NH3* on Mo(110) at an acac precoverage of 1.7 nm⁻², 1.75 nm² cell, acac: acetylacetonate by r²SCAN+rVV10//rev-vdW-DF2 (remark: the same calculation in rev-vdW-DF2 missed its lab check on clean surfaces; the search may have missed a lower arrangement of the layer; the clean surface's cell may differ in width) -> change in adsorption energy relative to the clean surface (positive = weaker binding) 0.09 eV
Cu(P(CH3)3)(acac) adsorbed on Al-terminated θ-CuAl2(001) precovered with 8.2 O per nm², 1.83 nm² cell, acac: acetylacetonate by RPBE//rev-vdW-DF2 (remark: the same calculation in rev-vdW-DF2 missed its lab check on clean surfaces; the surface itself rearranges; the layer rearranges into a lower form than its reference; it may split as it lands; a bond is so stretched that an adsorbate may be little more than its pieces; the search may have missed a lower arrangement of the layer; it binds differently on the clean surface) -> change in adsorption energy relative to the clean surface (positive = weaker binding) 0.62 eV
CH3 adsorbed on Al/Ni-terminated NiAl(110) precovered with 3.7 (Cp) per nm², 1.64 nm² cell by RPBE//rev-vdW-DF2 (remark: the same calculation in rev-vdW-DF2 missed its lab check on clean surfaces; the clean surface's cell may differ in width) -> change in adsorption energy relative to the clean surface (positive = weaker binding) 0.11 eV
atomic Cl adsorbed on Co/Si-terminated CoSi(100) precovered with 0.6 iPr-dad per nm², 1.56 nm² cell, iPr-dad: 1,4-diisopropyl-1,4-diazabutadiene by optB88-vdW//rev-vdW-DF2 (remark: the same calculation in rev-vdW-DF2 missed its lab check on clean surfaces; the clean surface's cell may differ in width) -> change in adsorption energy relative to the clean surface (positive = weaker binding) -0.20 eV
TaF5 adsorbed on H-precovered (17.2 nm⁻²) Al-terminated Al3Ta(110), 1.4 nm² of surface per periodic cell by optB88-vdW//rev-vdW-DF2 (remark: the same calculation in rev-vdW-DF2 missed its lab check on clean surfaces; the surface itself rearranges; the search may have missed a lower arrangement of the layer; may include a further rebuilding of the surface; it binds differently on the clean surface) -> change in adsorption energy relative to the clean surface (positive = weaker binding) 0.90 eV
Rh(acac)(CO)2 adsorbed on Rh(211) precovered with 4.5 Si per nm², 1.78 nm² cell, acac: acetylacetonate by RPBE//rev-vdW-DF2 (remark: the same calculation in rev-vdW-DF2 missed its lab check on clean surfaces; an adsorbed state may be short-lived) -> change in adsorption energy relative to the clean surface (positive = weaker binding) 0.96 eV
NH2NH adsorbed on the (10-15) face of ruthenium already covered with 1.8 cyclopentadienyl ligands per square nanometer, 1.69 nm² of surface per periodic cell by rev-vdW-DF2 (remark: this method missed its lab check on clean surfaces; the clean surface was searched harder than the layer; the clean surface's cell may differ in width) -> change in adsorption energy relative to the clean surface (positive = weaker binding) 0.28 eV
Ir(MeCp)(chd) adsorbed on Ir(211) precovered with 7.7 CO per nm², 1.82 nm² cell, chd: 1,3-cyclohexadiene by optB88-vdW//rev-vdW-DF2 (remark: the same calculation in rev-vdW-DF2 missed its lab check on clean surfaces; an adsorbate's ring lies on the surface, and has nearly left its metal; an adsorbed state may be short-lived) -> change in adsorption energy relative to the clean surface (positive = weaker binding) 3.17 eV
SiH2I2 on CoSi2(111), Si-terminated, precovered with acac (3.4 nm⁻²), 1.49 nm² cell, acac: acetylacetonate by r²SCAN+rVV10//rev-vdW-DF2 (remark: the same calculation in rev-vdW-DF2 missed its lab check on clean surfaces; the surface itself rearranges; the layer rearranges into a lower form than its reference; the layer has a lower arrangement that the search missed; the clean surface's cell may differ in width) -> change in adsorption energy relative to the clean surface (positive = weaker binding) 0.17 eV
H2* on Al/Rh-terminated RhAl(110) precovered with 15.8 Al*/nm², 1.01 nm² of surface per periodic cell by r²SCAN+rVV10//rev-vdW-DF2 (remark: the same calculation in rev-vdW-DF2 missed its lab check on clean surfaces; it may split as it lands; it binds differently on the clean surface) -> change in adsorption energy relative to the clean surface (positive = weaker binding) 0.68 eV
SiCl4 adsorbed on Mo-precovered (17.7 nm⁻²) Si-terminated Mo3Si(110), 1.35 nm² of surface per periodic cell by r²SCAN+rVV10//rev-vdW-DF2 (remark: the same calculation in rev-vdW-DF2 missed its lab check on clean surfaces; an adsorbed state may be short-lived; it may split as it lands; it binds differently on the clean surface) -> change in adsorption energy relative to the clean surface (positive = weaker binding) -0.42 eV
adsorbed SiH3CH3 on tetragonal WSi2(112) (Si termination, 12.9 O/nm² preadsorbed), 1.24 nm² of surface per periodic cell by optB88-vdW//rev-vdW-DF2 (remark: the same calculation in rev-vdW-DF2 missed its lab check on clean surfaces; the surface itself rearranges; may include a further rebuilding of the surface; it binds differently on the clean surface) -> change in adsorption energy relative to the clean surface (positive = weaker binding) -0.31 eV